Calculated properties

Q: What does r2SCAN with semicore states give for an In atom (bonded to 6 O at 2.07 to 2.38 Å) in amorphous InGaZnO4 (defect-free, quenched sample 8) (remark: such values missed their lab check, which had only other elements; a learned potential made the glass)?
A: The ¹¹⁵In quadrupolar coupling constant C_Q is -259 MHz.

Q: What does RPBE//rev-vdW-DF2 give for HCO adsorbed on Ir(111) precovered with 1.9 (MeCp) per nm² (1.61 nm² cell) (remark: the same calculation in rev-vdW-DF2 missed its lab check on clean surfaces; the clean surface's cell may differ in width)?
A: The change in adsorption energy relative to the clean surface (positive = weaker binding) is 0.18 eV.

Task: estimate the r2SCAN meta-GGA result for Va_{O} in monoclinic HfO2 (4-fold Hf-coordinated O site, mean distance 2.20 Å, total magnetic moment 1 μB for q = -1 and 2 μB for q = -2) (remark: the spin is unsure; one charge would lose its carrier to a band; the host also self-traps holes; such values missed their lab check).
Answer: luminescence band width at 0 K for capture of a hole by the defect with charge -2 0.42 eV

Q: What does r2SCAN meta-GGA give for alpha-WC (remark: not checked against measurements)?
A: The specific Sharvin conductance, (0001) plane is 0.224 ×10¹⁵ S/m², the specific Sharvin conductance, (10-10) plane is 0.269 ×10¹⁵ S/m², the specific Sharvin conductance, (11-20) plane is 0.269 ×10¹⁵ S/m², the specific Sharvin conductance, (10-11) plane is 0.271 ×10¹⁵ S/m² and the average Sharvin conductance per unit area over all plane orientations is 0.267 ×10¹⁵ S/m².

Q: What does r2SCAN-D4//ωB97X-D3(BJ) give for the gas-phase ion-pair formation e⁻ + ZnMe2(PH3) → ZnMe(PH3)⁺ + CH3⁻ + e⁻ (remark: not checked against measurements)?
A: The 0 K thermochemical threshold energy is 8.41 eV.

Q: What does rev-vdW-DF2 give for a parallel bilayer of PtSe2 sliding from AbC AbC to AbC BcA stacking (stacking written from the bottom layer up, anion sites capitalized) (remark: not checked against measurements)?
A: The a (fixed at the monolayer value) is 3.713 Å.

Task: estimate the HSE06 ΔSCF on r2SCAN geometries result for a Zn atom (neighbours O at 1.87, 1.90, 1.96 and 2.28 Å; nearest metal Zn at 3.01 Å; 2.19 Å from the defect) at an O vacancy (charge +2; the missing O was bonded to 1 In, 1 Ga and 1 Zn; nearest metals Zn at 2.2 Å, In at 2.2 Å, Ga at 2.3 Å, Zn at 3.3 Å and In at 3.4 Å) in amorphous phase of In-Ga-Zn-O with 4:2:3 cation stoichiometry (remark: not checked against measurements; a learned potential made the glass; without the cell's charged background, about 0.2 eV higher per unit of positive charge).
Answer: Zn 2p chemical shift in binding energy, referenced to the average of all Zn sites in the defect-free film 0.36 eV

Q: What does HISS give for the (Va_{Al}–Y_{Al}) defect complex in AlN (overall spin moment 1 μB when the defect charge is -2, 0 μB when it is -3, metastable arrangement when it is -3) (remark: such values missed their lab check)?
A: The vertical transition energy for radiative electron capture, initial charge state -2 is 2.19 eV, the vertical excitation energy from the defect level to the CBM, initial charge state -3 is 4.59 eV, the vertical luminescence energy for valence-band hole capture, initial defect charge -3 is 2.03 eV and the optical ionization energy (vertical) for hole detrapping from charge -2 is 4.43 eV.